Calculated properties

| Formula | Space group | Case | Functional | Remark | Result |
|---|---|---|---|---|---|
| hydroxylated β-Ga2O3 substrate, (010) face, OH site density 5.8 nm^-2 (terminal) and 5.8 nm^-2 (bridging) | - | reaction O-In(acac)2* + H2O → O-In(OH)(acac)* + Hacac (co-reactant's ligand exchange; following O-H* + In(acac)3 → O-In(acac)2* + Hacac; the grafted In is bonded to one O and two OH of the surface), in-plane supercell area 1.37 nm² | ωB97M-V//r2SCAN+rVV10 | not checked against measurements; the reference surface relaxed to a lower form | adsorption energy before reaction (negative if bound) -0.93 eV; reaction energy (from the separated reactants to the separated products) 0.73 eV; reaction energy (from the separated reactants to the separated products, at the best site found) 0.29 eV; reaction energy (from the separated reactants to the adsorbed products, before desorption) 0.42 eV; desorption energy of the gaseous product 0.31 eV |
| TiC | Fm-3m | Be migration by the vacancy mechanism, on C's site, paired with a vacancy of C | PBEsol on r2SCAN geometries | not checked against measurements | solute-vacancy binding energy (positive if they attract) 0.13 eV |
| Ca-Nb co-doped wurtzite GaN with 8.33% Ca and 4.17% Nb on the cation sites | - | zero external stress, single Ga42Ca4Nb2N48 SQS cell, concerted ferroelectric switching via layered hexagonal geometry | r2SCAN+rVV10 | this method missed its lab check; real films switch at far lower fields | intrinsic coercive field from the path's steepest slope (forward) 33.0 MV/cm; intrinsic coercive field from the path's steepest slope (backward) 33.9 MV/cm |
| bare GaP(110) slab | - | recoil ejection of P from the surface, P recoil perpendicular to and away from the surface, site 2.13 Å below the outermost atom, 4 P–Ga surface bonds, cell area 1.25 nm², 0 K | r2SCAN | - | mean length of its P-Ga bonds to the surface (before the kick) 2.35 Å; Bader charge of the kicked P (before the kick) -0.85 e; mean Bader charge of the Ga bonded to it (before the kick) 0.83 e |
| amorphous ternary oxide containing gallium and zinc in a mole ratio of 1 to 2 | - | O atom (bonded to 2 Ga and 2 Zn at 1.89 to 2.15 Å), quenched, defect-free, sample ID 7 | r2SCAN with semicore states | such values missed their lab check; a learned potential made the glass | quadrupole coupling C_Q of ¹⁷O 4.37 MHz |
| hexagonal La2O3 | - | aluminum–vacancy complex (Al_La–V_O), charge -1, spin 1/2, on the O site with 4 La at a mean 2.39 Å, about Cs symmetry, nucleus: La with 6 O at 2.38 to 2.84 Å, with the most spin, mean of 2 alike | r2SCAN on HSE06 geometries | - | net spin on the atom (in its Voronoi cell) 0.172 electrons |
| a single Mo adatom on Al(111) with Ag in a quarter of its top layer | - | - | transition-state theory on r2SCAN+rVV10 | not checked against measurements; the adatom is metastable, as it's lower once it enters or rearranges the surface; functionals disagree on its spin; the added element's arrangement is assumed; the prefactor is assumed, and may be tenfold off | rate per path of exchange with a surface atom (25 °C) 0.77 s⁻¹; rate per path of exchange with a surface atom (100 °C) 280 s⁻¹; rate per path of exchange with a surface atom (250 °C) 220000 s⁻¹; rate per path of exchange with a surface atom (400 °C) 9.2e+06 s⁻¹ |
| monoclinic P21/c Hf0.5Zr0.5O2 with 3.12% cation-site Sr doping and 1.56% of O sites vacant for charge compensation | - | +3% biaxial strain relative to the polar phase's (001) plane, lowest-energy orientation for this phase, one Zr16Hf15SrO63 SQS cell | HSE06 on r2SCAN+rVV10 geometries | not checked against measurements | energy relative to the polar Pca21 film -111.1 meV per formula unit |
| MoP | P-6m2 | interstitial Cd | PBEsol on r2SCAN geometries | not checked against measurements; it pushes an atom of P off its site | solution energy (against bulk Cd) 7.86 eV |
| layered hexagonal phase of AlN containing magnesium at 8.33% and titanium at 8.33% of the cation sites, constrained to stay flat | - | +1% biaxial strain relative to the wurtzite phase's (0001) plane, one Al40Mg4Ti4N48 SQS cell | r2SCAN+rVV10 | - | mean Bader charge of Al 2.53 e; mean Bader charge of Mg 1.70 e; mean Bader charge of Ti 2.05 e; mean Bader charge of N -2.42 e |
| uncovered (111) face of copper | - | O atom (in C6H5CoO; bonded to C) of the adsorbed product of the step CoCp(CO)2 → Co(C5H5)(CO)* + CO*, 1.14 nm⁻² coverage | PBEsol ΔSCF on r2SCAN+rVV10 geometries | not checked against measurements; not fully relaxed in its magnetic state; the product may have lower forms | core-level O 1s binding-energy shift (relative to O bonded to C in gaseous CoCp(CO)2, after adding the adsorbate-free surface's work function) -2.54 eV |
| amorphous Ga-Zn oxide (Ga:Zn = 5:1) | - | O atom (bonded to 2 Ga and 1 Zn; 3.07 Å from the defect) at an O vacancy with one H 2.1 Å away (charge -1; as H on metal; the missing O was bonded to 3 Ga; the metals nearest to the vacant site are Ga at 1.5 Å, Ga at 1.7 Å, Ga at 2.5 Å, Ga at 3.5 Å and Zn at 3.5 Å) | r2SCAN | not checked against measurements; a learned potential made the glass; metals trap two of the electrons; without the cell's charged background, about 0.2 eV higher per unit of positive charge; with the core hole its sign may differ | initial-state O 1s binding-energy shift (relative to its element's mean in the defect-free film) -0.38 eV; initial-state O 1s binding-energy shift (relative to the same atom without the defect) -0.27 eV |
| aqueous cleavage of the Si-N bond of Si(SiH3)3-NHSiH3 (a cluster model of silicon-rich nitride) by acid hydrolysis with H3O⁺ | - | microsolvated by 3 extra waters, 1 mol/L etchant, associative route | r2SCAN-D4/SMD//B3LYP-D4 | this method missed its lab check; in ωB97M-V/SMD it lies below a neighboring minimum, so is no barrier from that side | Gibbs energy of the second transition state relative to the separated reactants (Si-N breaks and H transfer, 25 °C) 29.5 kJ/mol |
| amorphous 3:2:1 indium-gallium-zinc oxide | - | O atom (bonded to 4 In; 3.95 Å from the defect) at an O vacancy holding one H (charge -1; as H on metal; the missing O was bonded to 2 In, 1 Ga and 1 Zn; nearest metals Ga at 2.1 Å, In at 2.1 Å, Zn at 2.5 Å, In at 2.5 Å and In at 3.6 Å) | HSE06 on r2SCAN geometries | such values missed their lab check; a learned potential made the glass; metals trap two of the electrons, and in HSE06 such forms are almost never as stable as charge +1; includes a lasting rearrangement of the glass | quadrupole coupling C_Q of ¹⁷O -2.37 MHz |
| Mo(CH2CHCHCH2)3* + O* → Mo(CH2CHCHCH2)2(CH2CHCCH2)* + OH* over Mo(110) at an O precoverage of 9.1 per nm² | - | slab cell with a surface area of 1.75 nm² | rev-vdW-DF2 | this method missed its lab check on clean surfaces' barriers | activation barrier from the separately adsorbed reactants 1.41 eV |
| SiH3Cl* → SiH3* + Cl* on F-precovered, Si-terminated NbSi2(10-12) (16.3 F/nm²) | - | slab cell with a surface area of 1.53 nm² | optB88-vdW//rev-vdW-DF2 | the same calculation in rev-vdW-DF2 missed its lab check on clean surfaces' barriers; the layer has a lower arrangement that the search missed; the barrier may be too high, as the path starts above the reactants' lowest state; the saddle has no imaginary mode on a rigid slab; the surface itself rearranges; the layer rearranges into a higher form than its reference, and a lower one may exist; may include a further rebuilding of the surface; it binds differently on the clean surface | energy of the transition state less that on the clean surface, both relative to the gas 3.74 eV |
| silicon vacancy (V_Si) in the vicinity of the Si(111)-SiO2 interface | - | 1.9 Å into the Si from interface 1, Si coordination 4 | HSE06 | one site in one model | net spin moment (charge state -1) 1 μB; shortest distance across the vacancy, Si-Si (charge state -1) 2.58 Å; largest Hirshfeld spin of one atom, on Si (charge state -1) 0.42 μB |
| corundum (Al2O3) | - | substitutional cobalt impurity at the aluminum site, spin-polarized, total moment 3 μB at charge state -1 and 2 μB at charge state -2 | r2SCAN | such values missed their lab check | emission width at 0 K (hole capture at charge -2) 0.72 eV |
| zinc blende GaN with Li on 4.17% of the cation sites and Ti on 8.33% of the cation sites | - | stress-free, one quasi-random Ga42Ti4Li2N48 cell | PBEsol | not checked against measurements | energy relative to the wurtzite phase 39.6 meV per formula unit |
| aqueous cleavage of the Ti-N bond of Ti(OOH)(OH)2-NHTi(OH)3 (a cluster model of titanium nitride in peroxide) by HCl | - | 3 additional explicit water molecules, 1 M preassociated etchant, incoming ligand binds to the metal first | PBE0-D3(BJ)/SMD//B3LYP-D4 | this method missed its lab check; includes the metal's uptake of water; the metal may hold too few waters; forms with a further bridge, which can be much lower, were left out | Gibbs energy of the reactant complex relative to the separated reactants (25 °C) -43.8 kJ/mol; Gibbs energy of the first transition state relative to the separated reactants (Ti-Cl forms, 25 °C) -10.9 kJ/mol; Gibbs energy of the intermediate relative to the separated reactants (with the bond whole and a new group other than water on the metal, 25 °C) -11.9 kJ/mol; Gibbs energy of the product complex relative to the separated reactants (25 °C) -104.4 kJ/mol |
| Ge(100)-(2×1), with one H on each dimer atom | - | etch step (*Ge)2(*GeH)Ge(OH) + HF(g) → (*Ge)(*GeH)GeF(OH) + *GeH (HF breaking the Ge-Ge back bond), 1.28 nm² cell | rev-vdW-DF2//r2SCAN+rVV10 | not checked against measurements | adsorption energy before reaction (negative if bound) -0.63 eV; reaction energy (from the separated reactants to the product) 0.10 eV |
| amorphous ternary oxide containing indium and gallium in a mole ratio of 1 to 2 | - | 13 non-hydroxyl O atoms (those within 4 Å of the defect) at interstitial H (charge +1; as a hydroxyl; nearest metals Ga at 2.4 Å, Ga at 2.5 Å, In at 2.6 Å, Ga at 2.9 Å and In at 3.3 Å) | r2SCAN | not checked against measurements; a learned potential made the glass; includes a lasting rearrangement of the glass; without the cell's charged background, about 0.2 eV higher per unit of positive charge | mean initial-state O 1s binding-energy shift (relative to the same atoms without the defect) -0.12 eV |
| dissociation of adsorbed Rh(hfac)(CO)2 into adsorbed Rh(CF3C(O)CC(CF3)O)(CO)2 and adsorbed H on Rh(211) carrying 4.5 preadsorbed Si atoms per nm² | - | 1.78 nm² cell, hfac: hexafluoroacetylacetonate | r2SCAN+rVV10//rev-vdW-DF2 | the same calculation in rev-vdW-DF2 missed its lab check on clean surfaces' barriers; the slab's lower magnetic state isn't used | activation barrier from the adsorbed reactant 0.90 eV; energy of the transition state relative to the gas-phase reactant -3.43 eV |
| a-InGaZnO4 | - | reaction In-O + H2 → In-H + H-O of one molecule with one In-O bond, typical-bond average, N = 3 | rev-vdW-DF2 on r2SCAN+rVV10 geometries | the same calculation in r2SCAN+rVV10 missed its lab check on reaction energies; a learned potential made the glass; the search is unsure in glasses with a metal; reducing the cations instead may be far more favourable | reaction energy (from the free gas and the empty glass, negative if favourable) 1.22 eV |